DFT results

formula, symmetry, theory, theoretical min. direct gap [eV]
NaBiO3, Pn-3, hybrid DFT (HSE06), 2.24